Task: estimate the RPBE//r2SCAN+rVV10 result for a neutral Sb atom on N's site in clean GaN(000-1)-(2×2) surface with Ga adatoms (cell cross-section 1.05 nm² parallel to the surface) (remark: r2SCAN+rVV10 missed its lab check).
Answer: segregation energy from the fifth atomic plane to a site in the topmost plane that bears an adatom (negative means favourable) -4.84 eV, segregation energy from the fifth atomic layer to a threefold top-layer site (negative if favourable) -4.44 eV and third-atomic-layer segregation energy referenced to the fifth atomic layer (negative if exothermic) -2.49 eV